Calculated properties

[HSEsol] MoRu3Al2 (P4/mmm), (110)-oriented surface, 8.4 Å film: work function = 4.88 eV
[MS1] Au4Ag3Sn2 (C2/m), (100)-oriented surface, 8.7 Å film (remark: doubtful): work function = 4.35 eV
[r2SCAN] YPdAs, (100) slab, about 14 Å thick (on the ordered crystal's own axes), with Sc for the outermost Y: work function = 2.46 eV
[LDA] CaRuIrSi2 (I-4m2), (100)-oriented surface, 8.2 Å film: work function = 4.53 eV
[r2SCAN] La2Y3 (R-3m), (10-11)-oriented surface, 9.3 Å film: work function = 3.01 eV
[LDA] WRh2Co, (100) slab, about 8 Å thick ({0001} on the underlying hexagonal axes): work function = 5.30 eV
[HSE06] Ag4Al3 (Cm), (010)-oriented surface, 5.9 Å film: work function = 4.09 eV
[PBEsol] Sc4TiO4Se4 (C2/m), (100)-oriented surface, 6.6 Å film: work function = 3.68 eV
[PBEsol] Mg2PdAl (P63/mmc), (0001) surface, 4.3 Å film (remark: doubtful): work function = 2.68 eV
[r2SCAN+D3(BJ)+SOC] LaPdIn2 (Cmcm), (001)-oriented surface, 7.5 Å film: work function = 3.85 eV
[rVV10] VSn2S5Se (Cm), free-standing 2D crystal, 2 layers (remark: doubtful): work function = 6.10 eV
[r2SCAN+SOC] PtPd3 (I4/mmm), (100)-oriented surface, 5.8 Å film: work function = 5.18 eV